## YbKSiS$_{4}$ (P2$_{1}$)
LAK results
net magnetization: 0.14 μB/atom